DFT results

MgYHgTl (space group F-43m, #216), neutral antisite thallium on the yttrium sublattice, simulation box of 32 atoms; HSE06; computed gap between the highest occupied and lowest unoccupied levels 0.000 eV
In5Ga3Se5S3 (space group P3m1), N substituting for S (site 1 of 3), 1 in 9; r²SCAN+D3(BJ); computed gap between the highest occupied and lowest unoccupied levels 0.000 eV
KMnSbCl6 (space group P312), neutral Cu interstitial, 27-atom cell; HSE06; computed gap between the highest occupied and lowest unoccupied levels 1.680 eV; total magnetic moment per cell 14 μ_B; maximum local spin moment 4.568 μ_B
SnGe5 (space group P3m1, #156); TPSS; computed gap between the highest occupied and lowest unoccupied levels 0.000 eV
brownmillerite C2A, palladium-for-calcium substitution, 1-in-8 replacement; LDA; computed gap between the highest occupied and lowest unoccupied levels 0.310 eV
SnGe6 (space group P-1, #2), aluminum-for-tin substitution, 1-in-4 replacement; GFN1-xTB (tight binding); computed gap between the highest occupied and lowest unoccupied levels 0.000 eV
Hg3SSe2 (space group Cc, #9), zinc-for-mercury substitution (site 3 of 3), 1-in-18 replacement; HSE06; computed gap between the highest occupied and lowest unoccupied levels 0.108 eV
stannite Cu2HgGeS4, arsenic-for-mercury substitution, 1-in-4 replacement; HISS; computed gap between the highest occupied and lowest unoccupied levels 0.000 eV
cinnabar-type CdTe (space group P3121), Mo substituting for Cd, 1 in 12; r²SCANh; computed gap between the highest occupied and lowest unoccupied levels 0.455 eV; total magnetic moment per cell 2 μ_B; maximum local spin moment 1.892 μ_B
stannite BeCu2SnS4, arsenic-for-sulfur substitution, 1-in-16 replacement; r²SCAN+D3(BJ)-ATM; computed gap between the highest occupied and lowest unoccupied levels 0.000 eV
tetragonal WO3 (space group P4/ncc), Rh substituting for W, 25% Rh; SCAN; computed gap between the highest occupied and lowest unoccupied levels 0.000 eV
HfFeIrGa (space group F-43m, #216), palladium-for-iridium substitution, 1-in-8 replacement; r²SCAN+SOC; computed gap between the highest occupied and lowest unoccupied levels 0.000 eV
Rb2CuF5 (space group P4/mmm, #123), neutral copper-site vacancy, simulation box of 32 atoms; PBEsol (remark: doubtful: the moment doesn't fit the electron count, so bands are partly filled on this k-mesh); computed gap between the highest occupied and lowest unoccupied levels 0.000 eV
Ge4Sb4S5Te5 (space group Cm, #8), arsenic-for-sulfur substitution (site 3 of 5), 20% As doping; r²SCAN+rVV10; computed gap between the highest occupied and lowest unoccupied levels 0.000 eV
Sr3Al2As4 (space group C2/c, #15), nickel-for-aluminum substitution, 1-in-8 replacement; HSEsol; computed gap between the highest occupied and lowest unoccupied levels 0.394 eV; total magnetic moment per cell 1 μ_B; maximum local spin moment 1.168 μ_B
ScGaO3 (space group R3, #146), titanium-for-scandium substitution (site 1 of 2), 1-in-8 replacement; DD-RSH-CAM; computed gap between the highest occupied and lowest unoccupied levels 4.507 eV; total magnetic moment per cell 1 μ_B; maximum local spin moment 0.747 μ_B
TaNbAsP (space group P1, #1); r2SCAN; computed gap between the highest occupied and lowest unoccupied levels 0.000 eV
MgPd3O6 (space group Cmmm, #65), neutral oxygen-site vacancy (3-fold site), simulation box of 40 atoms; PBEsol; computed gap between the highest occupied and lowest unoccupied levels 0.117 eV
MgSeO4 (space group Pnma), H substituting for O (site 3 of 3), 1 in 32; LDA; computed gap between the highest occupied and lowest unoccupied levels 0.702 eV
InGa5AlAs7 (space group R3m, #160), neutral arsenic-site vacancy (site 1 of 7), simulation box of 42 atoms; r²SCAN+D3(BJ)-ATM; computed gap between the highest occupied and lowest unoccupied levels 0.000 eV
Ag2CdSnSe4 (space group Pm, #6), indium-for-cadmium substitution, 1-in-4 replacement; r²SCAN+D3(BJ); computed gap between the highest occupied and lowest unoccupied levels 0.000 eV
Ti2PtPdGe2 (space group Pm, #6), neutral germanium-site vacancy (site 6 of 8), simulation box of 48 atoms; HSEsol; computed gap between the highest occupied and lowest unoccupied levels 0.187 eV
InGaSb2 (space group Pm, #6); PBEsol; computed gap between the highest occupied and lowest unoccupied levels 0.034 eV
W2CrS4Se2 (space group P3m1), neutral Se-on-W antisite (site 2 of 2), 36-atom cell; LDA; computed gap between the highest occupied and lowest unoccupied levels 0.160 eV
InGa4NAs4 (space group R3m), neutral N vacancy, 40-atom cell; HSE06; computed gap between the highest occupied and lowest unoccupied levels 0.000 eV
CdHg2Zn2Te5 (space group P1, #1), tin-for-zinc substitution (site 2 of 2), 1-in-6 replacement; BLYP; computed gap between the highest occupied and lowest unoccupied levels 0.000 eV
HfTi2SiO8 (space group P2, #3), neutral titanium-site vacancy (site 1 of 2), simulation box of 24 atoms; HSE06; computed gap between the highest occupied and lowest unoccupied levels 1.392 eV; total magnetic moment per cell 4 μ_B; maximum local spin moment 0.722 μ_B
B2AsP (space group P-4m2, #115), neutral antisite arsenic on the boron sublattice, simulation box of 32 atoms; GFN1-xTB (tight binding); computed gap between the highest occupied and lowest unoccupied levels 0.146 eV
Zr2BrCl5 (space group Amm2, #38), selenium-for-chlorine substitution (site 1 of 3), 1-in-20 replacement; HSE06+D3(BJ) (remark: doubtful: a missing or small moment may come from starting with too little spin, or none); computed gap between the highest occupied and lowest unoccupied levels 0.000 eV
In7P2As3Sb2 (space group Cm, #8), silicon-for-indium substitution (site 1 of 7), 1-in-21 replacement; HSE06; computed gap between the highest occupied and lowest unoccupied levels 0.000 eV
Pb6CdSnS8 (space group P2/m, #10); rev-vdW-DF2; computed gap between the highest occupied and lowest unoccupied levels 0.089 eV
YHSe2, neutral yttrium-site vacancy in a sheet, simulation box of 32 atoms; TASK; computed gap between the highest occupied and lowest unoccupied levels 0.167 eV